Calculated properties

Calculations on the reaction C2H4(g) → C2H4* (addition to dangling bonds; one C atom bonds to each site) at the two atoms of one dimer (bare Ge and bare Ge) on clean Si(001)-2×1 (2.36 nm² cell) with RPBE//r2SCAN+rVV10 (remark: r2SCAN+rVV10 missed its lab check on barriers) yield a transition-state energy relative to the adsorbed state of 0.26 eV, an apparent barrier referenced to separated reactants of 0.10 eV and a reverse activation energy of 0.72 eV.

Calculations on the reaction O-H* + O-AlEt2* → (O)2AlEt* + C2H6 (later ligand exchange; following O-H* + AlEt3 → O-AlEt2* + C2H6; the grafted Al is bonded to one O and one OH of the surface) on amorphous SiO2 surface with an OH density of 4.1 nm⁻² (cell cross-section 1.45 nm² parallel to the surface) with HSE06-D3(BJ)//r2SCAN+rVV10 (remark: r2SCAN+rVV10 missed its lab check on barriers; a higher saddle may lie on the way; one patch of a glass that a learned potential made) yield an activation energy of 0.56 eV and a reverse activation energy from the adsorbed products of 1.69 eV.

Calculations on the reaction C4H11O3Si* + H* → Si(nBu)(OH)3 at a full inhibitor layer of butyltrihydroxysilane (bound by Si(nBu)(OH)3 + OH* → SiC4H11O3* + H2O; 3.6 per nm²) on amorphous Al2O3 surface with an OH density of 7.2 nm⁻² (cell footprint 1.11 nm²) with HSE06-D3(BJ)//r2SCAN+rVV10 (remark: r2SCAN+rVV10 missed its lab check on layers' densities and losses; one patch of a glass that a learned potential made; the slab has a lower form) yield an activation barrier of 0.91 eV, an E_rxn, adsorbed final state of 0.67 eV, a reaction energy including product desorption of 2.68 eV and an energy cost of desorbing the volatile by-product of 2.00 eV.

With r2SCAN+rVV10, we obtain for the etch step (*Si)2(*SiH)SiH + H(g) → (*Si)2SiH2 + *SiH• (H• breaking the Si-Si dimer bond) on Si(100)-(2×1), with one H on each dimer atom (1.18 nm² cell) (remark: this method missed its lab check on barriers; no saddle was found; semilocal DFT tends to lower or remove radicals' barriers) an activation energy from the initial state of 0.00 eV.

With RPBE//r2SCAN+rVV10, we obtain for the reaction O-H* + AlMe3 → O-AlMe2* + CH4 (AlMe3 = trimethylaluminium) on TiN(111) with θ(O) = 1 at the next N sites and θ(H) = 1/3 on top of the O (cell footprint 0.93 nm²) (remark: r2SCAN+rVV10 missed its lab check on barriers) a ΔE‡ (from the adsorbed state) of 0.23 eV and a transition-state energy referenced to the reactants at infinite separation of -0.15 eV.

Calculations on the etch step *HfF4 + *O + HF(g) + HF(g) → *HfF4-F + *O-H + HF(g) (HF splitting its H-F bond over HfF4 and O, with a second HF as the proton's relay) on F-covered amorphous HfO2 (6.7 F atoms/nm²) (initial bond lengths at one Hf site: Hf–O 1.96, 2.03, 2.03 Å, Hf–F 2.16, 2.18, 2.25, 2.43 Å, cell area 1.19 nm²) with ωB97M-V//r2SCAN+rVV10 (remark: not checked against measurements; a barrierless path may exist; a higher saddle may lie on the way; one patch of a glass that a learned potential made; one site of one small amorphous model; the saddle covers only a later part of the step; the saddle may be that of another motion; the surface is metastable, as it has a lower form) yield an activation energy from the initial state of 0.54 eV and an energy of the TS referenced to the separated reactants of -1.64 eV.

Calculations on the reaction PH2* → PH* + H* (decomposition of an adsorbed fragment; the group's H moves to a surface C atom that is two bonds from its site) at two neighbouring atoms of a step's edge (C-PH2 and bare C) on 4H-SiC(0001) with bilayer-height steps and H termination away from the reaction site (cell cross-section 2.62 nm² parallel to the surface) with rev-vdW-DF2//r2SCAN+rVV10 (remark: r2SCAN+rVV10 missed its lab check on barriers) yield an activation energy from the start of the reaction path of 0.44 eV and a reverse activation energy of 1.46 eV.

Calculations on the reaction C5H7O2* + H* → Hacac at a full inhibitor layer of acetylacetone (enol) (bound by Hacac + OH* → C5H7O2* + H2O; 2.0 per nm²) on amorphous TiO2 surface with an OH density of 4.1 nm⁻² (cell footprint 1.46 nm²) with r2SCAN+rVV10 (remark: this method missed its lab check on layers' densities and losses; a higher saddle may lie on the way; one patch of a glass that a learned potential made) yield an activation barrier of 0.47 eV.

Calculations on the reaction O-H* + Ru(chd)(CO)3 → O-Ru(CO)3(chd·H)* (Ru(chd)(CO)3 = tricarbonyl(1,3-cyclohexadiene)ruthenium) on Mo native oxide, modeled as a-MoO3 with 4.1 OH/nm² (cell footprint 1.46 nm²) with rev-vdW-DF2//r2SCAN+rVV10 (remark: r2SCAN+rVV10 missed its lab check on barriers; an electron probably moves on adsorption; one patch of a glass that a learned potential made) yield a ΔE‡ (from the adsorbed state) of 0.97 eV.

With rev-vdW-DF2//r2SCAN+rVV10, we obtain for the reaction GeH3* → GeH* + H2(g) (elimination from an adsorbed fragment; the group's H leaves with one of its own H atoms) at two bonded surface atoms (Ge-GeH3 and Ge-H) on Ge(110) with H termination away from the reaction site (cell cross-section 1.36 nm² parallel to the surface) (remark: not checked against measurements; a higher saddle may lie on the way; a lower path may exist; the saddle covers only part of the step; the surface rearranged as it relaxed) an activation energy of 1.54 eV and a reverse activation energy from the adsorbed products of 0.37 eV.

Calculations on the reaction SiH4(g) → SiH3* + H* (dissociative adsorption) at the two atoms of one dimer (bare Si and bare Si) on clean Si0.75Ge0.25(001)-2×1, strained to the lattice of Si (−1.0%) (2.36 nm² cell) with HSE06-D3(BJ)//r2SCAN+rVV10 (remark: r2SCAN+rVV10 missed its lab check on barriers; one random arrangement of the alloy) yield a transition-state energy relative to the adsorbed state of 0.37 eV, an apparent barrier referenced to separated reactants of -0.18 eV and a reverse activation energy of 2.09 eV.

With RPBE//r2SCAN+rVV10, we obtain for the etch step *Rh + *O → RhO(g) (the Rh is an adatom, and takes O from the terrace) on Rh(111) + 1.0 O nm⁻² (terrace) (simulation cell with a 0.99 nm² cross-section parallel to the surface) (remark: not checked against measurements; its electronic state is in doubt; r2SCAN+rVV10's magnetism here may be an artefact) an activation energy of 0.35 eV and a reverse activation energy from the adsorbed products of 0.14 eV.

With optB88-vdW//r2SCAN+rVV10, we obtain for the reaction [C4H10O3P]* + Mo(CO)6 → [C4H10O3P]Mo(CO)5* + CO at a full inhibitor layer of butylphosphonic acid (bound by BuPO3H2 → PC4H10O3* + ½ H2; 5.9 per nm²) on bare molybdenum(110) (cell footprint 1.54 nm²) (remark: not checked against measurements; from a constrained structure, not a true saddle; its electronic state is in doubt) a ΔE‡ (from the adsorbed state) of 6.12 eV.

With r2SCAN+rVV10, we obtain for the reaction Si-C + NH3 → Si-NH2 + H-C of one molecule with one Si-C bond in SiCO glass without hydrogen (carbon content 9 at.%, represented by Si42C10O64) (via the lowest-energy TS located among the bonds studied) (remark: barely checked against measurements; the glass is a bond-switching model; probably about 0.2 eV too low, to judge by coupled cluster on molecules) an activation energy Ea from the lowest-energy pre-reaction state at the bond of 0.97 eV.

With HSE06-D3(BJ)//r2SCAN+rVV10, we obtain for the reaction Hf-N-H* + Si2Cl6 → Hf-N-Si(SiCl3)Cl2* + HCl (next cycle's ligand exchange; following N-H* + HfCl4 → N-HfCl3* + HCl and then N-HfCl3* + NH3 → N-HfCl2(NH2)* + HCl and then N-HfCl2(NH2)* + NH3 → N-HfCl(NH2)2* + HCl and then N-HfCl(NH2)2* + NH3 → N-Hf(NH2)3* + HCl; the grafted Hf is bonded to one N and two NH2 of the surface; SiCl3 = trichlorosilyl) on β-Si3N4(0001) with 6.0 surface NH2 and 6.0 surface NH species per square nanometre (cell cross-section 1.50 nm² parallel to the surface) (remark: r2SCAN+rVV10 missed its lab check on barriers; a higher saddle may lie on the way; a lower path may exist) a transition-state energy relative to the adsorbed state of 0.53 eV, an apparent barrier referenced to separated reactants of -1.44 eV, a reverse barrier from an intermediate of 0.06 eV and an overall activation energy, largest rise from any state to a later one, with desorption included of 1.23 eV.